First-principles data

At the BEEF-vdW level, the (100) facet of Co$_{4}$ScSb$_{2}$ (#136) (3.6 Å slab) (remark: doubtful: it includes the strain energy of another functional's geometry) shows an E$_{surf}$ of 1.3 J m-2.
According to DFT-r2SCAN, a Sb-on-Se substitution (SbSe) (site 2 of 3) in a sheet of Nb$_{2}$CuSe$_{6}$ (substitution level 1/18) has a density of states within about 0.4 eV of the Fermi energy of 0.379 states/eV per atom.
At the DFT (LDA) level, a Zn-on-Co substitution (ZnCo) (next to 11 Co and 1 Ga) in GaCo$_{8}$ (#139) (12.5% Zn doping) shows a density of states within about 0.4 eV of the Fermi energy of 1.165 states/eV per atom, a degree of spin polarisation around E$_{F}$ of -49.75 %, a total spin magnetic moment of the cell of 9.192 μB and a maximum spin magnetic moment on a single atom of 1.383 μB.
According to DFT (LDA), Mg4MoW3N8 (Imm2) (remark: doubtful: it includes the strain energy of another functional's geometry) has a ΔE$_{mix}$ vs. P63/mmc MgMoN$_{2}$ and P63/mmc MgWN$_{2}$ of -1.715 meV/atom.
According to DFT-r2SCAN, the (11-20) surface of AgInSn (R3m) (6.7 Å film) (remark: doubtful) has a workfunction of 4.1 eV.
According to WC, Mg$_{8}$S$_{6}$TeSe (#121) has a m$_{h}$* (harmonic average over directions) of 0.809 m_e.
At the DFT-r2SCAN level, Zn$_{4}$Mg$_{2}$Se$_{4}$TeS (#8) shows a conduction-band effective mass of 0.17 m_e.
At the DFT-PBEsol level, the (110) facet of BiCaO$_{2}$I (#63) (15.7 Å slab) shows an E$_{vac}$ − E$_{VBM}$ of 5.2 eV.